Simulation summary

Compound & System & Method & Remark & O 1s BE shift (initial state only) vs. mean O BE of the defect-free film [eV] & Defect-induced initial-state shift in the O 1s binding energy of the same atom [eV] \\
\hline
amorphous InGaO_x (In/Ga = 1/1) & O atom (bonded to 1 In and 2 Ga; 1.85 Å from the defect) at interstitial H (charge +1; as a hydroxyl; nearest metals In at 2.6 Å, Ga at 2.8 Å, In at 2.8 Å, Ga at 3.0 Å and Ga at 3.0 Å) & r2SCAN & not checked against measurements; a learned potential made the glass; without the cell's charged background, about 0.2 eV higher per unit of positive charge; with the core hole its sign may differ & 0.44 & 0.38 \\
amorphous InGaO_x (In/Ga = 3/1) & O atom (bonded to 2 In and 1 Ga; to 3 In and 1 Ga without the defect; 2.39 Å from the defect) at an O vacancy (charge 0; the missing O was bonded to 4 In; nearest metals In at 1.9 Å, In at 2.1 Å, In at 2.3 Å, In at 3.0 Å and Ga at 3.2 Å) & r2SCAN & not checked against measurements; a learned potential made the glass; it may ionize in a larger cell; with the core hole its sign may differ & -0.22 & 0.05 \\
In-Ga-Zn oxide (amorphous, 5:1:3 metal atomic ratio) & O atom (bonded to 3 In and 1 Zn; 3.36 Å from the defect) at interstitial H (charge -1; as H on metal; nearest metals In at 1.8 Å, In at 2.3 Å, In at 2.4 Å, Zn at 2.7 Å and In at 3.4 Å) & r2SCAN & not checked against measurements; a learned potential made the glass; usually not the lowest form at this charge; includes a lasting rearrangement of the glass; without the cell's charged background, about 0.2 eV higher per unit of positive charge; with the core hole its sign may differ & -0.16 & -0.26 \\
non-crystalline InGaZnO$_{4}$ formed by cooling at 270 kelvin per picosecond & O atom (bonded to 1 In and 2 Ga; 3.05 Å from the defect) at an O vacancy holding one H (charge -1; as H on metal; the missing O was bonded to 1 In and 2 Ga; nearest metals Ga at 1.7 Å, Ga at 1.8 Å, In at 2.5 Å, Ga at 3.4 Å and Zn at 3.4 Å) & r2SCAN & not checked against measurements; a learned potential made the glass; metals trap two of the electrons, and in HSE06 such forms are almost never as stable as charge +1; includes a lasting rearrangement of the glass; without the cell's charged background, about 0.2 eV higher per unit of positive charge; with the core hole its sign may differ & -0.40 & -0.16 \\
In-Ga-Zn oxide (amorphous, 10:1:1 metal atomic ratio) & O atom (bonded to 3 In; 3.82 Å from the defect) at an O vacancy holding two H (charge +2; as one H on metal and a hydroxyl; the missing O was bonded to 3 In and 1 Zn; nearest metals In at 1.9 Å, In at 2.3 Å, Zn at 2.6 Å, In at 2.8 Å and In at 3.4 Å) & r2SCAN & not checked against measurements; a learned potential made the glass; without the cell's charged background, about 0.2 eV higher per unit of positive charge; with the core hole its sign may differ & -0.60 & 0.07 \\
amorphous In-Ga-Zn oxide (In:Ga:Zn = 3:1:2) & O atom (bonded to 3 In and 1 Zn; 3.32 Å from the defect) at an O vacancy holding one H (charge +1; as H on metal; the missing O was bonded to 3 In and 1 Zn; nearest metals Zn at 1.7 Å, In at 2.2 Å, In at 2.5 Å, In at 2.6 Å and In at 3.4 Å) & r2SCAN & not checked against measurements; a learned potential made the glass; includes a lasting rearrangement of the glass; without the cell's charged background, about 0.2 eV higher per unit of positive charge; with the core hole its sign may differ & 0.20 & 0.17 \\
amorphous Ga-Zn oxide (Ga:Zn = 2:1) & O atom (bonded to 1 Ga and 2 Zn; 3.79 Å from the defect) at an O vacancy holding two H (charge +2; as one H on metal and a hydroxyl; the missing O was bonded to 3 Ga; nearest metals Ga at 1.6 Å, Ga at 2.0 Å, Ga at 2.3 Å, Zn at 3.1 Å and Ga at 3.2 Å) & r2SCAN & not checked against measurements; a learned potential made the glass; without the cell's charged background, about 0.2 eV higher per unit of positive charge; with the core hole its sign may differ & 0.05 & 0.25 \\
In-Ga-Zn oxide (amorphous, 1:3:2 metal atomic ratio) & O atom (bonded to 1 In, 1 Ga and 1 Zn; 2.63 Å from the defect) at an O vacancy holding two H (charge +2; as one H on metal and a hydroxyl; the missing O was bonded to 1 In, 1 Ga and 2 Zn; nearest metals Ga at 1.7 Å, Zn at 2.1 Å, Zn at 2.3 Å, In at 2.8 Å and Ga at 3.5 Å) & r2SCAN & not checked against measurements; a learned potential made the glass; without the cell's charged background, about 0.2 eV higher per unit of positive charge; with the core hole its sign may differ & 0.00 & 0.44 \\
In-Ga-Zn oxide (amorphous, 1:4:1 metal atomic ratio) & O atom (bonded to 2 In and 1 Ga; 3.88 Å from the defect) at interstitial H (charge -1; as a hydroxyl; nearest metals Ga at 2.4 Å, Ga at 2.4 Å, Ga at 2.5 Å, In at 2.7 Å and In at 2.9 Å) & r2SCAN & not checked against measurements; a learned potential made the glass; metals trap two of the electrons, and in HSE06 such forms are almost never as stable as charge +1; includes a lasting rearrangement of the glass; without the cell's charged background, about 0.2 eV higher per unit of positive charge; with the core hole its sign may differ & -0.44 & 0.10 \\
In-Ga-Zn oxide (amorphous, 2:1:3 metal atomic ratio) & O atom (bonded to 2 In and 1 Ga; 3.75 Å from the defect) at interstitial H (charge +1; as a hydroxyl; nearest metals Zn at 2.5 Å, Zn at 2.5 Å, In at 2.7 Å, Zn at 2.7 Å and In at 3.0 Å) & r2SCAN & not checked against measurements; a learned potential made the glass; without the cell's charged background, about 0.2 eV higher per unit of positive charge; with the core hole its sign may differ & 0.20 & -0.03 \\
In-Ga-Zn oxide (amorphous, 3:2:1 metal atomic ratio) & O atom (bonded to 2 Ga and 2 Zn; 3.59 Å from the defect) at an O vacancy holding one H (charge -1; as H on metal; the missing O was bonded to 2 In and 2 Ga; nearest metals In at 2.0 Å, In at 2.3 Å, Ga at 2.3 Å, Ga at 2.3 Å and In at 2.9 Å) & r2SCAN & not checked against measurements; a learned potential made the glass; it may ionize in a larger cell; metals trap two of the electrons, and in HSE06 such forms are almost never as stable as charge +1; without the cell's charged background, about 0.2 eV higher per unit of positive charge; with the core hole its sign may differ & 0.47 & 0.07 \\
In-Ga-Zn oxide (amorphous, 5:1:6 metal atomic ratio) & O atom (bonded to 2 In and 2 Zn; 3.22 Å from the defect) at interstitial H (charge -1; as a hydroxyl; nearest metals Zn at 2.5 Å, In at 2.6 Å, In at 2.6 Å, Ga at 2.7 Å and Zn at 2.9 Å) & r2SCAN & not checked against measurements; a learned potential made the glass; it may ionize in a larger cell; metals trap two of the electrons, and in HSE06 such forms are almost never as stable as charge +1; without the cell's charged background, about 0.2 eV higher per unit of positive charge; with the core hole its sign may differ & -0.10 & -0.16 \\
amorphous In-Ga-Zn oxide (In:Ga:Zn = 1:3:6) & O atom (bonded to 1 Ga and 3 Zn; 3.24 Å from the defect) at interstitial H (charge -1; as a hydroxyl; nearest metals Zn at 2.4 Å, Zn at 2.5 Å, Zn at 2.6 Å, Ga at 2.6 Å and Zn at 3.0 Å) & r2SCAN & not checked against measurements; a learned potential made the glass; metals trap two of the electrons, and in HSE06 such forms are almost never as stable as charge +1; includes a lasting rearrangement of the glass; without the cell's charged background, about 0.2 eV higher per unit of positive charge; with the core hole its sign may differ & 0.23 & 0.17 \\
amorphous GaZnO_x (Ga/Zn = 5/1) & O atom (bonded to 3 Ga; 2.86 Å from the defect) (the higher in shift of 2 such) at interstitial H (charge +1; as a hydroxyl; nearest metals Ga at 2.4 Å, Ga at 2.6 Å, Ga at 2.6 Å, Ga at 2.8 Å and Ga at 3.4 Å) & r2SCAN & not checked against measurements; a learned potential made the glass; includes a lasting rearrangement of the glass; without the cell's charged background, about 0.2 eV higher per unit of positive charge; with the core hole its sign may differ & 0.06 & 0.05 \\
In-Ga-Zn oxide (amorphous, 4:2:3 metal atomic ratio) & O atom (bonded to 2 In and 1 Ga; 2.63 Å from the defect) at an O vacancy (charge 0; the missing O was bonded to 1 In, 1 Ga and 1 Zn; nearest metals Ga at 1.5 Å, In at 1.7 Å, Zn at 2.3 Å, In at 3.2 Å and Zn at 3.4 Å) & r2SCAN & not checked against measurements; a learned potential made the glass; with the core hole its sign may differ & 0.16 & 0.04 \\
In-Ga-Zn oxide (amorphous, 1:1:4 metal atomic ratio) & O atom (bonded to 1 In and 3 Zn; 2.84 Å from the defect) at interstitial H (charge -1; as H on metal; nearest metals Zn at 1.7 Å, Zn at 1.8 Å, Zn at 2.2 Å, Zn at 2.7 Å and Zn at 2.9 Å) & r2SCAN & not checked against measurements; a learned potential made the glass; usually not the lowest form at this charge; without the cell's charged background, about 0.2 eV higher per unit of positive charge; with the core hole its sign may differ & -0.07 & 0.02 \\
In$_{2}$O$_{3}$ with an amorphous structure & O atom (neighbours In at 2.01 Å (which has 5 O), In at 2.06 Å (5 O), In at 2.12 Å (6 O); 2.94 Å from the defect) at an O vacancy (charge +2; the missing O was bonded to 4 In; nearest metals In at 2.5 Å, In at 2.6 Å, In at 2.6 Å, In at 2.8 Å and In at 3.3 Å) & r2SCAN & not checked against measurements; a learned potential made the glass; without the cell's charged background, about 0.2 eV higher per unit of positive charge; with the core hole its sign may differ & -0.04 & 0.45 \\
In-Ga-Zn oxide (amorphous, 2:1:1 metal atomic ratio) & O atom (of a hydroxyl; neighbours Ga at 1.98 Å (which has 4 O), Zn at 2.26 Å (5 O), In at 2.28 Å (6 O); H at 1.016 Å; 1.02 Å from the defect) at interstitial H (charge +1; as a hydroxyl; nearest metals Ga at 2.3 Å, Zn at 2.5 Å, In at 2.7 Å, Ga at 2.7 Å and Zn at 2.8 Å) & r2SCAN & not checked against measurements; a learned potential made the glass; without the cell's charged background, about 0.2 eV higher per unit of positive charge; with the core hole its sign may differ & 0.88 & 1.25 \\
amorphous InZnO_x (In/Zn = 1/1) & O atom (bonded to 3 In and 1 Zn; 3.32 Å from the defect) at an O vacancy (charge +2; the missing O was bonded to 3 In and 2 Zn; nearest metals In at 2.0 Å, In at 2.4 Å, Zn at 2.5 Å, Zn at 2.7 Å and In at 2.7 Å) & r2SCAN & not checked against measurements; a learned potential made the glass; without the cell's charged background, about 0.2 eV higher per unit of positive charge; with the core hole its sign may differ & -0.06 & -0.13 \\
amorphous In-Zn oxide (In:Zn = 1:3) & O atom (bonded to 4 Zn; 3.67 Å from the defect) at interstitial H (charge -1; as a hydroxyl; nearest metals Zn at 2.4 Å, In at 2.5 Å, Zn at 2.6 Å, In at 2.6 Å and Zn at 2.8 Å) & r2SCAN & not checked against measurements; a learned potential made the glass; metals trap two of the electrons, and in HSE06 such forms are almost never as stable as charge +1; includes a lasting rearrangement of the glass; without the cell's charged background, about 0.2 eV higher per unit of positive charge; with the core hole its sign may differ & -0.02 & -0.21 \\
In-Ga-Zn oxide (amorphous, 4:1:1 metal atomic ratio) & O atom (bonded to 4 In; 3.49 Å from the defect) at interstitial H (charge -1; as H on metal; nearest metals In at 1.8 Å, In at 2.0 Å, In at 2.9 Å, In at 3.0 Å and Ga at 3.0 Å) & r2SCAN & not checked against measurements; a learned potential made the glass; usually not the lowest form at this charge; without the cell's charged background, about 0.2 eV higher per unit of positive charge; with the core hole its sign may differ & -0.14 & -0.06 \\
In-Ga-Zn oxide (amorphous, 1:2:1 metal atomic ratio) & O atom (neighbours In at 2.05 Å (which has 5 O), In at 2.11 Å (5 O), In at 2.14 Å (4 O); 3.02 Å from the defect) at an O vacancy (charge 0; the missing O was bonded to 1 In and 2 Ga; nearest metals In at 1.6 Å, Ga at 1.7 Å, Ga at 2.9 Å, In at 3.1 Å and Zn at 3.4 Å) & r2SCAN & not checked against measurements; a learned potential made the glass; includes a lasting rearrangement of the glass; with the core hole its sign may differ & -0.70 & -0.56 \\
amorphous InZnO_x (In/Zn = 2/1) & O atom (bonded to 3 In and 1 Zn; 2.90 Å from the defect) at interstitial H (charge -1; as H on metal; nearest metals In at 1.9 Å, In at 1.9 Å, In at 3.0 Å, In at 3.1 Å and In at 3.4 Å) & r2SCAN & not checked against measurements; a learned potential made the glass; the structure isn't a minimum in HSE06; usually not the lowest form at this charge; without the cell's charged background, about 0.2 eV higher per unit of positive charge; with the core hole its sign may differ & -0.33 & -0.18 \\
amorphous GaZnO_x (Ga/Zn = 1/2) & O atom (bonded to 2 Ga and 1 Zn; 3.25 Å from the defect) at an O vacancy holding one H (charge -1; as H on metal; the missing O was bonded to 4 Zn; nearest metals Zn at 1.6 Å, Zn at 1.8 Å, Zn at 1.9 Å, Zn at 2.1 Å and Zn at 2.9 Å) & r2SCAN & not checked against measurements; a learned potential made the glass; it may ionize in a larger cell; metals trap two of the electrons, and in HSE06 such forms are almost never as stable as charge +1; without the cell's charged background, about 0.2 eV higher per unit of positive charge; with the core hole its sign may differ & -0.14 & 0.21 \\
amorphous Ga2O3 & O atom (bonded to 4 Ga; to 3 Ga without the defect; 3.32 Å from the defect) at an O vacancy (charge +2; the missing O was bonded to 3 Ga; nearest metals Ga at 2.2 Å, Ga at 2.3 Å, Ga at 2.7 Å, Ga at 3.3 Å and Ga at 3.8 Å) & r2SCAN & not checked against measurements; a learned potential made the glass; without the cell's charged background, about 0.2 eV higher per unit of positive charge; with the core hole its sign may differ & 0.57 & 0.98 \\
In-Ga-Zn oxide (amorphous, 2:1:2 metal atomic ratio) & O atom (bonded to 3 In and 1 Zn; 3.25 Å from the defect) at interstitial H (charge +1; as a hydroxyl; nearest metals In at 2.6 Å, In at 2.7 Å, Zn at 2.7 Å, Zn at 2.8 Å and Zn at 3.0 Å) & r2SCAN & not checked against measurements; a learned potential made the glass; without the cell's charged background, about 0.2 eV higher per unit of positive charge; with the core hole its sign may differ & 0.00 & 0.08 \\